r2SCAN ΔSCF on r2SCAN+rVV10 geometries gives a surface Hf atom (bonded to 6 O, and to O of the adsorbate; 1.8 Å below the adsorbate-free surface's top heavy atom; one of 2 alike) beside the adsorbed product of the step O-Hf(OtBu)3* + H2O → O-Hf(OH)(OtBu)2* + tBuOH (earlier: Hf(OtBu)4 binds at O-H and loses OtBu as tBuOH) on (-111)-oriented monoclinic HfO2 after surface hydroxylation (2.3 × 10¹⁴ terminal and 2.3 × 10¹⁴ bridging OH groups/cm²) (coverage 0.76 × 10¹⁴ cm⁻²) (remark: its lab check passed, but had no case like this; its calibration, in a metal, may not carry over; the product may have lower forms; less sure for a transition metal in a compound) a binding energy E_b of the hafnium 4f7/2 level with respect to the vacuum level of the surface without adsorbates (calibrated to one measured line) of 21.49 eV. PBEsol ΔSCF on r2SCAN+rVV10 geometries gives a Hf atom (bonded to 4 Cl, and to 2 N of the surface) of intact adsorbed HfCl4 on TiN(111) with a full NH adlayer extending the nitrogen sublattice (coverage 1.08 × 10¹⁴ cm⁻²) (remark: its lab check passed, but had no case like this; an idealized termination; its calibration, in a metal, may not carry over; less sure for a transition metal in a compound) a Hf 4f7/2 binding energy (referenced to the Fermi level, calibrated to one measured line) of 16.25 eV.